Relaxed structures from a DFT study of Hf on Si's site near the interface of orthorhombic Hf0.5Zr0.5O2(100) on amorphous SiO2

They can include metastable forms and reference structures, such as a clean host or a free molecule. Learned potentials proposed many of the starting structures, and made any amorphous part.

A periodic cell (Hf26O174Si36Zr25), relaxed in HSE06:
261
Lattice="11.3069 0 0 0.0483 11.343 0 0 0 25.8547" pbc="T T T"
O 4.559 7.703 0.03
O 9.672 7.965 0.038
O 0.56 1.353 0.107
O 0.405 6.822 0.112
O 11.317 10.219 0.097
O 6.726 1.032 0.163
O 9.269 1.897 0.323
O 2.752 5.961 0.311
O 7.074 8.733 0.336
O 2.509 11.005 0.383
O 4.857 4.182 0.465
Zr 2.322 1.817 0.862
Hf 1.016 4.94 0.935
Zr 9.052 4.115 0.976
Zr 11.328 8.524 1.236
Zr 4.576 5.911 1.284
Zr 6.881 10.702 1.297
Hf 10.577 0.59 1.366
Hf 5.85 2.781 1.384
Hf 8.195 7.382 1.424
Hf 3.63 9.597 1.419
O 8.809 10.677 1.698
O 4.23 1.578 1.837
O 1.947 8.495 1.845
O 10.833 3.761 1.907
O 6.512 6.248 1.87
O 7.667 3.34 2.443
O 1.965 3.467 2.449
O 5.376 10.147 2.501
O 0.978 1.071 2.568
O 8.826 5.633 2.607
O 9.898 7.924 2.566
O 6.524 1.035 2.741
O 4.211 7.967 2.694
O 11.058 10.207 2.691
O 3.307 5.631 2.77
O 0.696 6.258 2.857
O 7.502 8.687 3.002
O 9.811 1.611 3.098
O 5.297 3.96 3.074
O 3.053 10.714 3.076
Zr 0.248 2.84 3.616
Zr 2.447 7.345 3.634
Zr 4.673 0.596 3.675
Zr 7.018 5.107 3.669
Zr 9.286 9.709 3.706
Hf 7.999 1.826 4.009
Hf 3.41 4.073 4.044
Hf 10.294 6.31 4.018
Hf 5.694 8.598 4.031
Hf 1.228 10.909 4.031
O 3.492 1.99 4.501
O 10.356 4.266 4.539
O 5.849 6.547 4.513
O 1.268 8.793 4.506
O 8.109 11.11 4.529
O 0.495 1.3 5.085
O 7.315 3.571 5.073
O 9.579 8.108 5.055
O 5.069 10.362 5.065
O 2.73 5.835 5.151
O 8.48 5.837 5.232
O 6.174 1.31 5.317
O 1.681 3.554 5.255
O 3.96 8.085 5.285
O 10.737 10.387 5.271
O 4.683 4.279 5.73
O 0.181 6.538 5.707
O 6.979 8.842 5.709
O 2.47 11.098 5.736
O 9.175 2.035 5.765
Zr 2.302 1.809 6.313
Zr 9.112 4.096 6.303
Zr 4.569 6.349 6.306
Zr 0.083 8.63 6.271
Zr 6.86 10.913 6.297
Hf 10.369 0.644 6.629
Hf 8.132 7.428 6.602
Hf 3.656 9.693 6.627
Hf 5.861 2.896 6.672
Hf 1.356 5.143 6.669
O 6.426 6.253 7.127
O 1.924 8.575 7.14
O 4.139 1.764 7.204
O 10.943 3.994 7.19
O 8.68 10.848 7.184
O 0.828 1.138 7.621
O 9.899 7.965 7.644
O 7.628 3.451 7.728
O 3.144 5.668 7.709
O 5.418 10.25 7.669
O 11.036 10.224 7.826
O 8.776 5.702 7.852
O 4.271 7.997 7.879
O 6.529 1.175 7.969
O 1.985 3.405 7.952
O 0.756 6.29 8.341
O 7.53 8.574 8.341
O 9.777 1.771 8.427
O 5.247 3.977 8.422
O 3.077 10.839 8.38
Zr 6.941 5.236 8.92
Zr 2.503 7.444 8.888
Zr 9.227 9.744 8.886
Zr 4.752 0.652 8.967
Zr 0.18 2.893 8.963
Hf 1.223 10.832 9.149
Hf 10.212 6.431 9.19
Hf 5.71 8.719 9.295
Hf 7.937 1.941 9.352
Hf 3.426 4.052 9.357
O 5.702 6.626 9.689
O 1.216 8.779 9.657
O 10.325 4.371 9.843
O 3.548 1.981 10.007
O 8.309 11.292 9.974
O 0.646 1.225 10.108
O 9.61 8.169 10.237
O 2.729 5.841 10.262
O 5.174 10.484 10.252
O 7.309 3.719 10.411
O 8.418 5.987 10.407
O 10.721 10.388 10.36
O 6.203 1.467 10.622
O 1.612 3.551 10.637
O 3.896 8.219 10.55
O 7.029 8.977 10.95
O 4.671 4.33 11.043
O 11.321 6.568 11.019
O 9.166 2.227 11.139
O 2.269 10.854 11.118
Zr 4.454 6.426 11.447
Zr 0.136 8.679 11.447
Zr 2.18 1.554 11.516
Zr 9.042 4.291 11.499
Hf 9.983 0.422 11.658
Zr 6.744 10.978 11.684
Hf 8.239 7.578 11.84
Hf 1.227 5.27 11.858
Hf 5.899 3.057 12.094
O 6.385 6.416 12.148
O 1.824 8.259 12.293
Hf 3.352 9.523 12.325
O 10.854 3.994 12.539
O 0.273 1.488 12.584
O 8.459 11.139 12.594
O 3.005 5.821 12.829
O 9.897 8.204 12.887
O 10.978 10.346 12.936
O 3.457 0.975 12.975
O 8.77 5.823 12.99
O 6.072 1.281 13.126
O 5.177 10.402 13.088
O 7.434 3.833 13.213
O 4.613 7.767 13.175
O 1.88 3.273 13.283
Si 0.271 2.858 13.415
O 7.294 8.309 13.537
O 4.516 3.416 13.551
Si 6.104 7.272 13.564
Si 4.79 0.512 13.784
O 0.804 5.854 13.777
Si 10.353 9.3 14.018
Si 7.784 5.176 14.129
O 2.718 9.864 14.196
Si 2.281 6.122 14.32
Si 3.161 3.509 14.379
O 6.463 6.045 14.6
O 0.319 8.733 14.817
O 11.018 2.589 14.856
O 9.236 9.645 15.131
O 2.897 4.886 15.169
O 2.543 7.436 15.192
Si 1.887 8.921 15.189
O 4.764 0.667 15.41
O 2.876 2.355 15.478
O 8.648 4.986 15.473
O 0.383 0.24 16.072
Si 11.067 1.711 16.208
Si 4.117 1.835 16.364
O 9.469 7.363 16.403
O 5.098 3.134 16.508
O 9.523 1.532 16.637
Si 9.213 8.956 16.61
Si 9.392 5.776 16.683
O 1.802 9.492 16.721
O 10.793 5.007 16.95
Si 0.57 10.415 17.212
O 0.561 2.619 17.274
O 7.525 3.056 17.333
O 7.788 9.221 17.383
O 10.467 9.613 17.421
Si 6.063 3.581 17.724
O 3.677 1.438 17.877
Si 8.732 2.171 17.887
Si 11.109 3.831 18.03
O 6.118 5.164 18.073
O 8.664 5.58 18.096
O 0.905 11.149 18.614
O 9.785 3.127 18.676
O 8.126 0.972 18.759
Si 7.064 8.962 18.838
Si 7.336 5.835 18.942
O 5.564 2.79 19.04
O 5.454 9.152 19.138
O 0.757 4.403 19.166
O 7.278 7.412 19.161
Si 4.246 1.91 19.34
O 1.266 6.978 19.727
O 7.784 9.955 19.889
Si 8.459 0.043 20.03
O 4.673 0.596 20.146
Si 0.335 10.927 20.111
O 10.072 11.158 20.14
Si 1.113 5.465 20.288
O 3.309 2.749 20.374
O 7.455 5.112 20.371
O 3.154 8.639 20.532
O 0.637 9.408 20.506
Si 4.76 8.853 20.595
Si 1.621 8.184 20.754
O 2.516 5.115 20.978
O 0.934 0.596 21.169
O 5.046 4.515 21.175
O 7.979 0.837 21.326
O 5.464 7.565 21.264
Si 3.558 3.986 21.429
O 11.267 5.495 21.44
Si 6.575 4.668 21.645
Si 4.651 0.226 21.724
O 5.057 10.006 21.694
O 7.175 3.272 22.167
O 1.218 7.663 22.269
O 3.219 0.451 22.375
Si 7.214 1.69 22.43
Si 1.656 0.752 22.596
O 5.717 1.104 22.556
O 6.58 5.814 22.799
Si 0.309 6.342 22.77
Si 5.559 7.078 22.804
O 3.44 3.701 23.021
O 1.406 2.236 23.164
O 4.088 6.742 23.333
O 10.288 6.682 23.629
O 1.388 5.68 23.743
O 1.177 11.018 23.676
O 8.058 1.479 23.794
O 6.127 8.259 23.792
Si 2.54 2.921 24.132
Hf 2.586 7.042 24.546
O 3.358 1.813 24.954
O 2.053 8.923 24.958
Si 1.433 10.426 25.139
Si 10.133 6.443 25.248
Si 7.905 1.911 25.316
Si 5.72 8.684 25.282
O 1.869 3.611 25.487
O 10.616 4.82 25.58
O 7.379 3.398 25.682
O 8.585 5.9 25.831
O 5.139 10.126 25.752

A periodic cell (Hf26O174Si36Zr25, charge +1, net moment 1 μB), relaxed in HSE06:
261
Lattice="11.3069 0 0 0.0483 11.343 0 0 0 25.8547" pbc="T T T"
O 2.861 5.935 0.11
O 9.905 7.708 0.1
O 4.701 7.755 0.134
O 6.782 1.057 0.181
O 0.989 6.911 0.213
O 11.348 10.057 0.187
O 9.363 1.885 0.286
O 7.238 8.756 0.268
O 4.927 4.26 0.421
O 2.656 11.071 0.505
Zr 2.375 1.808 0.912
Zr 9.067 4.105 1.016
Hf 1.129 4.975 1.053
Hf 10.581 0.494 1.34
Hf 5.871 2.819 1.341
Zr 4.618 5.944 1.331
Hf 3.675 9.525 1.3
Zr 6.9 10.706 1.295
Hf 8.204 7.382 1.446
Zr 0.134 8.426 1.374
O 8.843 10.688 1.697
O 4.237 1.674 1.833
O 10.888 3.704 1.827
O 6.545 6.295 1.917
O 2.021 8.545 1.974
O 7.653 3.359 2.429
O 0.941 1.069 2.482
O 1.961 3.425 2.481
O 5.374 10.13 2.458
O 3.093 5.618 2.607
O 8.862 5.622 2.554
O 9.861 7.949 2.599
O 6.508 1.046 2.73
O 4.26 7.893 2.718
O 11.075 10.189 2.726
O 0.612 6.346 2.795
O 5.26 4.111 2.997
O 7.5 8.708 2.968
O 9.796 1.598 3.065
O 3.087 10.734 3.086
Zr 0.208 2.81 3.616
Zr 4.662 0.58 3.669
Zr 7.025 5.127 3.687
Zr 2.506 7.38 3.693
Zr 9.301 9.716 3.734
Hf 7.991 1.813 4.008
Hf 3.397 4.086 4.012
Hf 10.282 6.33 4.042
Hf 5.71 8.612 4.028
Hf 1.276 10.896 4.012
O 3.522 2.021 4.484
O 10.353 4.273 4.496
O 5.858 6.554 4.523
O 1.282 8.805 4.522
O 8.104 11.114 4.523
O 0.521 1.285 5.04
O 7.314 3.568 5.048
O 2.769 5.821 5.102
O 9.583 8.113 5.077
O 5.086 10.363 5.058
O 1.68 3.558 5.243
O 8.48 5.84 5.216
O 6.188 1.31 5.321
O 3.957 8.089 5.282
O 10.744 10.386 5.282
O 9.201 2.041 5.737
O 4.695 4.278 5.701
O 0.215 6.542 5.678
O 6.994 8.843 5.695
O 2.495 11.111 5.728
Zr 2.311 1.819 6.305
Zr 9.109 4.091 6.307
Zr 4.586 6.343 6.316
Zr 0.086 8.642 6.293
Zr 6.863 10.916 6.31
Hf 10.374 0.641 6.629
Hf 8.134 7.436 6.621
Hf 3.661 9.701 6.639
Hf 5.852 2.896 6.669
Hf 1.36 5.137 6.665
O 6.436 6.251 7.122
O 1.931 8.589 7.143
O 4.14 1.765 7.2
O 10.944 4 7.167
O 8.687 10.853 7.181
O 0.833 1.144 7.596
O 9.909 7.962 7.649
O 7.628 3.449 7.707
O 3.14 5.675 7.683
O 5.423 10.249 7.668
O 8.78 5.7 7.844
O 11.038 10.228 7.832
O 1.986 3.409 7.943
O 4.277 7.994 7.871
O 6.53 1.175 7.97
O 0.756 6.288 8.326
O 7.532 8.578 8.332
O 9.778 1.777 8.411
O 5.244 3.983 8.41
O 3.083 10.84 8.378
Zr 6.945 5.23 8.927
Zr 2.507 7.442 8.89
Zr 9.231 9.745 8.898
Zr 4.758 0.652 8.977
Zr 0.184 2.891 8.961
Hf 10.217 6.426 9.196
Hf 1.232 10.823 9.157
Hf 5.709 8.715 9.303
Hf 7.942 1.935 9.355
Hf 3.428 4.042 9.365
O 5.707 6.622 9.681
O 1.213 8.771 9.655
O 10.326 4.365 9.834
O 3.553 1.98 10.009
O 8.316 11.29 9.973
O 0.656 1.225 10.09
O 9.609 8.166 10.237
O 2.731 5.834 10.25
O 5.172 10.481 10.252
O 7.312 3.712 10.399
O 8.42 5.981 10.404
O 10.725 10.386 10.365
O 3.895 8.213 10.539
O 6.205 1.46 10.623
O 1.614 3.546 10.633
O 7.032 8.975 10.941
O 4.675 4.327 11.038
O 11.322 6.562 11.016
O 9.168 2.221 11.135
O 2.263 10.847 11.116
Zr 4.449 6.423 11.446
Zr 2.178 1.547 11.521
Zr 9.04 4.285 11.502
Zr 0.134 8.675 11.455
Hf 9.977 0.413 11.666
Zr 6.735 10.971 11.696
Hf 8.236 7.573 11.844
Hf 1.224 5.263 11.862
Hf 5.892 3.048 12.102
O 6.378 6.422 12.141
O 1.824 8.25 12.288
Hf 3.345 9.521 12.345
O 10.852 3.986 12.535
O 0.272 1.482 12.572
O 8.451 11.136 12.597
O 3.004 5.815 12.827
O 9.892 8.198 12.888
O 10.97 10.339 12.942
O 3.45 0.952 12.975
O 8.761 5.817 12.99
O 6.063 1.273 13.13
O 5.177 10.392 13.097
O 7.426 3.83 13.206
O 4.604 7.77 13.168
O 1.875 3.261 13.282
Si 0.266 2.848 13.413
O 4.503 3.4 13.545
O 7.287 8.311 13.531
Si 6.095 7.275 13.56
Si 4.784 0.502 13.794
O 0.803 5.844 13.775
Si 10.344 9.293 14.025
Si 7.771 5.173 14.129
O 2.704 9.855 14.206
Si 2.279 6.114 14.323
Si 3.153 3.494 14.384
O 6.448 6.044 14.59
O 11.007 2.57 14.848
O 0.308 8.718 14.818
O 9.224 9.643 15.133
O 2.894 4.876 15.168
O 2.537 7.428 15.194
Si 1.873 8.91 15.201
O 4.752 0.655 15.418
O 2.865 2.34 15.48
O 8.622 4.982 15.478
O 0.362 0.233 16.091
Si 11.049 1.707 16.212
Si 4.103 1.82 16.375
O 9.434 7.363 16.405
O 5.082 3.12 16.511
O 9.502 1.548 16.636
Si 9.187 8.958 16.616
Si 9.36 5.778 16.69
O 1.781 9.481 16.73
O 10.764 5.013 16.947
Si 0.549 10.405 17.226
O 0.547 2.625 17.267
O 7.504 3.067 17.358
O 7.76 9.228 17.383
O 10.443 9.607 17.43
Si 6.035 3.584 17.73
O 3.664 1.425 17.89
Si 8.717 2.18 17.893
Si 11.095 3.837 18.021
O 6.083 5.172 18.062
O 8.633 5.583 18.105
O 0.895 11.123 18.635
O 9.778 3.132 18.682
O 8.115 0.972 18.757
Si 7.04 8.971 18.841
Si 7.296 5.84 18.937
O 5.524 2.812 19.052
O 0.759 4.428 19.137
O 7.234 7.416 19.156
O 5.432 9.179 19.16
Si 4.219 1.914 19.355
O 1.271 7.008 19.755
O 7.785 9.95 19.889
Si 8.447 0.045 20.027
Si 0.318 10.925 20.13
O 4.672 0.619 20.179
O 10.062 11.187 20.159
Si 1.107 5.479 20.264
O 3.257 2.745 20.378
O 7.394 5.113 20.369
O 0.584 9.4 20.546
O 3.131 8.677 20.596
Si 4.747 8.879 20.619
Si 1.602 8.21 20.787
O 2.492 5.127 20.984
O 0.948 0.568 21.193
O 5.004 4.466 21.23
O 7.951 0.836 21.32
O 5.441 7.574 21.267
Si 3.501 3.969 21.445
O 11.233 5.511 21.394
Si 6.54 4.652 21.652
O 5.055 10.024 21.725
Si 4.654 0.247 21.756
O 7.187 3.279 22.184
O 1.182 7.677 22.325
O 3.232 0.501 22.413
Si 7.219 1.693 22.436
Si 1.649 0.69 22.634
O 5.723 1.117 22.596
Si 0.233 6.328 22.74
O 6.537 5.801 22.805
Si 5.546 7.086 22.804
O 3.315 3.717 23.038
O 1.347 2.156 23.244
O 4.061 6.839 23.356
O 10.133 6.61 23.53
O 1.24 10.89 23.674
O 8.095 1.472 23.785
O 1.273 5.712 23.763
O 6.189 8.232 23.783
Si 2.466 2.911 24.164
Hf 2.471 7.196 24.428
O 3.374 1.885 25.001
Si 9.792 6.339 25.086
O 2.268 9.091 25.134
Si 7.972 1.898 25.307
Si 5.838 8.689 25.271
Si 1.421 10.653 25.282
O 1.746 3.557 25.544
O 7.458 3.388 25.678
O 10.627 5.091 25.735
O 8.346 5.873 25.71
O 5.279 10.146 25.71
O 0.702 0.943 25.781

A periodic cell (Hf26O174Si36Zr25, charge -1, net moment 1 μB), relaxed in HSE06:
261
Lattice="11.3069 0 0 0.0483 11.343 0 0 0 25.8547" pbc="T T T"
O 0.512 6.887 0.024
O 4.586 7.668 0.071
O 9.709 7.91 0.121
O 6.788 0.974 0.196
O 9.354 1.844 0.241
O 11.297 10.124 0.175
O 2.796 5.883 0.279
O 7.12 8.68 0.305
O 4.894 4.123 0.382
O 2.619 11.085 0.541
Zr 2.378 1.835 0.905
Zr 9.082 4.101 0.93
Hf 1.048 4.98 0.981
Hf 10.569 0.537 1.345
Zr 4.587 5.79 1.311
Zr 0.044 8.458 1.302
Hf 3.61 9.509 1.315
Zr 6.893 10.598 1.321
Hf 5.889 2.76 1.366
Hf 8.188 7.312 1.472
O 8.85 10.719 1.703
O 4.226 1.62 1.833
O 10.898 3.622 1.8
O 6.516 6.221 1.802
O 1.962 8.442 1.921
O 7.666 3.323 2.425
O 0.958 1.083 2.485
O 1.988 3.456 2.461
O 8.966 5.523 2.492
O 5.316 10.148 2.459
O 9.858 7.945 2.626
O 3.205 5.64 2.747
O 4.237 7.937 2.711
O 11.07 10.207 2.718
O 6.503 1.018 2.757
O 0.619 6.264 2.774
O 7.461 8.868 2.908
O 5.239 4.063 2.957
O 9.801 1.587 3.091
O 3.044 10.688 3.101
Zr 0.225 2.833 3.59
Zr 7.068 5.175 3.617
Zr 4.646 0.56 3.65
Zr 2.495 7.37 3.664
Zr 9.286 9.746 3.701
Hf 7.982 1.842 3.998
Hf 3.415 4.083 4.029
Hf 10.253 6.328 4.01
Hf 5.702 8.595 4.012
Hf 1.249 10.907 4.009
O 3.498 1.995 4.485
O 10.364 4.258 4.509
O 5.801 6.566 4.538
O 1.258 8.805 4.518
O 8.116 11.134 4.554
O 0.516 1.3 5.047
O 7.319 3.58 5.083
O 9.565 8.137 5.078
O 5.085 10.358 5.058
O 2.742 5.835 5.154
O 6.175 1.316 5.326
O 1.686 3.561 5.253
O 8.521 5.835 5.251
O 3.929 8.106 5.28
O 10.737 10.4 5.28
O 4.686 4.276 5.718
O 0.191 6.545 5.678
O 6.99 8.846 5.694
O 2.477 11.108 5.741
O 9.193 2.044 5.753
Zr 2.311 1.821 6.291
Zr 9.111 4.092 6.287
Zr 4.585 6.354 6.281
Zr 0.079 8.639 6.258
Zr 6.866 10.921 6.285
Hf 10.374 0.649 6.61
Hf 5.879 2.91 6.649
Hf 8.14 7.437 6.593
Hf 3.658 9.706 6.621
Hf 1.359 5.15 6.653
O 6.436 6.258 7.129
O 1.923 8.594 7.148
O 4.143 1.775 7.2
O 10.947 4.004 7.182
O 8.683 10.866 7.194
O 0.826 1.152 7.599
O 7.637 3.46 7.734
O 3.143 5.676 7.709
O 9.901 7.974 7.652
O 5.417 10.263 7.664
O 11.037 10.233 7.827
O 1.989 3.413 7.947
O 8.777 5.713 7.858
O 4.275 8.009 7.875
O 6.535 1.186 7.972
O 0.753 6.302 8.331
O 7.531 8.593 8.338
O 9.779 1.782 8.429
O 5.253 3.992 8.417
O 3.081 10.853 8.382
Zr 0.18 2.906 8.945
Zr 6.943 5.249 8.91
Zr 2.502 7.455 8.87
Zr 9.231 9.757 8.878
Zr 4.753 0.67 8.951
Hf 1.225 10.84 9.136
Hf 10.212 6.444 9.182
Hf 7.939 1.957 9.344
Hf 3.428 4.072 9.335
Hf 5.709 8.735 9.284
O 5.704 6.643 9.69
O 1.218 8.788 9.662
O 10.323 4.381 9.84
O 3.555 1.999 10.004
O 8.318 11.306 9.988
O 0.661 1.237 10.088
O 9.607 8.182 10.24
O 5.179 10.499 10.244
O 2.729 5.856 10.259
O 7.307 3.733 10.414
O 8.418 6 10.41
O 10.725 10.402 10.359
O 6.205 1.482 10.62
O 1.611 3.567 10.629
O 3.893 8.236 10.55
O 4.668 4.346 11.039
O 11.322 6.582 11.015
O 7.025 8.989 10.953
O 9.162 2.241 11.144
O 2.271 10.866 11.115
Zr 4.455 6.441 11.437
Zr 0.132 8.692 11.441
Zr 2.181 1.571 11.497
Zr 9.042 4.305 11.493
Hf 9.966 0.43 11.653
Zr 6.74 10.993 11.676
Hf 1.23 5.284 11.845
Hf 8.235 7.59 11.835
Hf 5.897 3.072 12.082
O 6.384 6.425 12.149
O 1.817 8.275 12.299
Hf 3.347 9.535 12.313
O 10.855 4.012 12.527
O 0.269 1.5 12.568
O 8.45 11.152 12.604
O 3.004 5.838 12.825
O 9.893 8.212 12.886
O 10.963 10.36 12.939
O 3.449 0.996 12.969
O 8.766 5.833 12.996
O 6.066 1.297 13.121
O 5.167 10.418 13.082
O 7.426 3.844 13.216
O 4.611 7.779 13.174
O 1.875 3.289 13.272
Si 0.267 2.87 13.395
O 4.511 3.431 13.549
O 7.291 8.319 13.539
Si 6.1 7.283 13.561
Si 4.781 0.53 13.773
O 0.8 5.87 13.768
Si 10.342 9.309 14.015
Si 7.776 5.187 14.128
O 2.713 9.879 14.193
Si 2.275 6.14 14.313
Si 3.153 3.524 14.369
O 6.456 6.057 14.6
O 11.004 2.612 14.835
O 0.308 8.747 14.819
O 9.22 9.638 15.132
O 2.889 4.901 15.162
O 2.531 7.452 15.192
Si 1.878 8.94 15.183
O 4.754 0.685 15.401
O 2.856 2.368 15.466
O 8.629 4.997 15.482
O 0.345 0.253 16.035
Si 11.034 1.726 16.181
Si 4.095 1.845 16.353
O 9.457 7.364 16.431
O 5.061 3.155 16.508
O 9.484 1.555 16.595
Si 9.2 8.96 16.615
Si 9.363 5.777 16.704
O 1.789 9.525 16.712
O 10.763 5.008 16.974
Si 0.55 10.447 17.192
O 0.525 2.62 17.261
O 7.486 3.067 17.325
O 7.775 9.217 17.392
O 10.453 9.634 17.413
Si 6.026 3.592 17.727
O 3.656 1.43 17.861
Si 8.691 2.167 17.857
Si 11.072 3.817 18.039
O 6.085 5.173 18.089
O 8.627 5.572 18.113
O 0.871 11.222 18.577
O 8.085 0.952 18.707
O 9.743 3.106 18.668
Si 7.047 8.96 18.846
O 5.527 2.79 19.032
Si 7.303 5.835 18.968
O 5.434 9.135 19.125
O 0.708 4.366 19.192
O 7.272 7.414 19.186
Si 4.217 1.896 19.33
O 1.266 6.942 19.685
O 7.759 9.966 19.892
Si 8.431 0.059 20.002
O 4.67 0.586 20.127
Si 0.303 10.921 20.065
O 10.046 11.194 20.107
Si 1.09 5.449 20.289
O 0.564 9.366 20.31
O 3.255 2.714 20.355
O 7.397 5.11 20.397
O 3.103 8.673 20.476
Si 4.713 8.84 20.574
Si 1.571 8.19 20.678
O 2.5 5.093 20.953
O 0.925 0.486 21.193
O 5.001 4.432 21.186
O 5.381 7.536 21.248
O 7.962 0.885 21.28
Si 3.499 3.939 21.428
O 11.259 5.517 21.448
Si 4.643 0.211 21.707
Si 6.515 4.648 21.67
O 5.034 9.989 21.671
O 7.158 3.275 22.205
O 1.128 7.753 22.195
O 3.221 0.464 22.353
Si 7.203 1.685 22.428
O 5.714 1.083 22.536
Si 1.647 0.656 22.624
O 6.459 5.794 22.813
Si 0.308 6.41 22.755
Si 5.464 7.082 22.807
O 3.336 3.667 23.012
O 1.351 2.139 23.188
O 3.985 6.852 23.355
O 10.279 6.715 23.62
O 1.417 5.792 23.709
O 1.263 10.878 23.689
O 8.052 1.425 23.776
O 6.12 8.23 23.772
Si 2.469 2.871 24.141
Hf 2.534 7.15 24.667
O 3.349 1.81 24.957
Si 10.137 6.461 25.236
O 2.206 9.082 25.225
Si 7.942 1.843 25.31
Si 5.751 8.631 25.279
Si 1.397 10.688 25.31
O 1.774 3.54 25.501
O 10.666 4.891 25.621
O 7.423 3.335 25.666
O 5.188 10.083 25.725
O 0.701 0.98 25.773
O 8.58 5.88 25.766
